[AM05] LiNiAl2 (Fm-3m), neutral Ni vacancy, 32-atom cell: density of states N(E) averaged over approximately EF ± 0.4 eV = 0.252 states/eV per atom
[PBEsol] NbVN2 (P-6), neutral V vacancy (site 3 of 3), 36-atom cell: density of states N(E) averaged over approximately EF ± 0.4 eV = 0.315 states/eV per atom
[LAK] ordered Sn0.125Ge0.625Si0.25 (P3m1, No. 156), neutral antisite silicon on the germanium sublattice (site 5 of 5), 32-atom cell: density of states N(E) averaged over approximately EF ± 0.4 eV = 0.043 states/eV per atom
[PBEsol] Cr-Ga compound Cr3Ga (Pm-3n, No. 223), mercury substituting for gallium, 25% Hg: density of states N(E) averaged over approximately EF ± 0.4 eV = 0.761 states/eV per atom